First-principles data

r2SCAN meta-GGA predicts that NiPdAu (P4/nmm) has a spontaneous magnetization of 0.27 T and a spin polarization ratio at the Fermi level of -45 %.
r2SCAN meta-GGA gives Ga27As26N (F-43m) a compression modulus of 74 GPa.
r2SCAN meta-GGA gives MgGa2 (Pbam) a shortest Ga–Ga distance of 2.54 Å and a shortest Mg–Ga bond length of 2.77 Å.
r2SCAN meta-GGA gives Sr2NiAgAs2 (P-6m2) a strontium 4d density of states at the Fermi energy per eV per strontium atom of 0.17, a nickel 3d density of states at the Fermi energy per eV per nickel atom of 1.69, a silver 4d density of states at the Fermi energy per eV per silver atom of 0.067, an arsenic 4s density of states at the Fermi energy per eV per arsenic atom of 0.010 and an arsenic 4p density of states at the Fermi energy per eV per arsenic atom of 0.40.
r2SCAN meta-GGA gives Sc5Cu2Te (I4/mcm) a hyperbolic bandwidth of 0.00 eV and a ⟨ε2^inter⟩ (800–2500 nm) of 39.
r2SCAN meta-GGA predicts that AlB2-type YbSi2 has a DOS at EF with SOC of 0.47 per eV per atom.
r2SCAN meta-GGA predicts that Li7TcO6 (R3) has a formation energy from the elements of -1.96 eV atom⁻¹.
r2SCAN meta-GGA predicts that LaNiPdSi2 (I-4m2) has a mean Bader atomic volume of lanthanum of 20.2 Å³, a mean Bader atomic volume of nickel of 14.4 Å³, a mean Bader atomic volume of palladium of 19.1 Å³ and a mean Bader atomic volume of silicon of 16.5 Å³.
r2SCAN meta-GGA gives Li6PS5I (Cc) a CBM effective mass of 0.45 m_e.
r2SCAN+rVV10 gives Y8GeTe3S3 (R-3m) a main component Vzz of the EFG tensor at S of -0.72 ×10²¹ V/m², a η of the EFG at S of 0.87, an unsigned quadrupole coupling constant (QCC) of S of 1.21 MHz and a highest S NQR frequency of 0.679 MHz.
r2SCAN+rVV10 predicts that ZrHSeBr (R3m) has a main component Vzz of the EFG tensor at Zr of 2.16 ×10²¹ V/m², a η of the EFG at Zr of 0.00, an unsigned quadrupole coupling constant (QCC) of Zr of 9.19 MHz, a highest Zr NQR frequency of 2.76 MHz, a main component Vzz of the EFG tensor at H of -0.63 ×10²¹ V/m² and a η of the EFG at H of 0.00.
r2SCAN+rVV10 gives C12H2AgCl2N4 (P2/c) a dip position in the reflection spectrum of 590 nm and a dip reflectivity R_dip of 8 %.
HSE06 hybrid DFT predicts that CmVO3 (Pnma) has a calculated band gap Eg of 2.19 eV.
r2SCAN meta-GGA predicts that Ca2Hf3O8 (C2/m) has a bandgap pressure coefficient αP of -2.0 meV/GPa, a calculated band gap volume deformation potential of 0.24 eV, a calculated dE_g^dir/d ln V of 0.09 eV and a bulk modulus of 122 GPa.
r2SCAN+rVV10 predicts that chalcopyrite CuAlTe2 has a valence-band separation Ev1 − Ev2 of 0.00 eV.
r2SCAN+rVV10 gives Na2Mn2USe6 (C2/m) a shortest Mn–Se bond length of 2.60 Å, a shortest U–Se bond length of 2.73 Å and a shortest Na–Se bond length of 2.92 Å.
r2SCAN meta-GGA predicts that La2PtAuZn4 (Amm2) has a bare Drude plasma energy of 3.81 eV, a lowest principal unscreened plasma frequency of 3.07 eV, a lowest plasmon frequency of 12.56 eV, a LSPR quality factor −ε′/ε″ (λ = 633 nm) of 0.04, a fraction of incident sunlight absorbed by an opaque specimen of 40 % and a visible transmittance T_vis at a film thickness of 10 nm of 23 %.
r2SCAN meta-GGA gives Pd2Au3Sn8 (P2/m) an elastic tensor component C44 of 24.8 GPa, an elastic tensor component C55 of 20.8 GPa, an elastic tensor component C66 of 31.5 GPa, an elastic tensor component C15 of -0.7 GPa, an elastic tensor component C25 of -5.4 GPa and an elastic tensor component C35 of -14.9 GPa.
r2SCAN+rVV10 predicts that C9H8O4S (P-1) has a bandgap pressure coefficient αP of -65.3 meV/GPa, a calculated band gap volume deformation potential of 0.95 eV, a calculated dE_g^dir/d ln V of 0.96 eV and a bulk modulus of 14.5 GPa.
r2SCAN+rVV10 predicts that LaY4Sb5 (Immm) has a V/N of 30.6 Å³ per atom.
r2SCAN meta-GGA predicts that Ba2CrO5 (I4mm) has a conduction-band density-of-states effective mass of 2.8 m_e, an effective density of states for electrons at T = 300 K of 1.2e+20 cm^-3, a splitting between the lowest and second-lowest conduction bands of 0.85 eV, a hole effective mass mp* of 6.3 m_e, a hole DOS mass mdh of 6.0 m_e and a Nv at 300 K of 3.7e+20 cm^-3.
r2SCAN meta-GGA predicts that IrPtAl2 (P4/mmm) has a crystallographic density Dx of 13.2 g/cc.
r2SCAN meta-GGA gives AcSnSbO6 (P-31c) a main component Vzz of the EFG tensor at Ac of -20.0 ×10²¹ V/m², a η of the EFG at Ac of 0.00, a main component Vzz of the EFG tensor at Sn of 4.19 ×10²¹ V/m², a η of the EFG at Sn of 0.00, a main component Vzz of the EFG tensor at Sb of 2.49 ×10²¹ V/m² and a η of the EFG at Sb of 0.00.
r2SCAN meta-GGA gives Nb2Ru5Si (Pbam) a Nb 4d electron count per atom (filled states) of 4.0, a barycentre of the filled part of the Nb 4d band referenced to the Fermi energy of -3.22 eV, a Ru 4d electron count per atom (filled states) of 7.3, a barycentre of the filled part of the Ru 4d band referenced to the Fermi energy of -2.73 eV, a Si 3p electron count per atom (filled states) of 2.8 and a barycentre of the filled part of the Si 3p band referenced to the Fermi energy of -4.22 eV.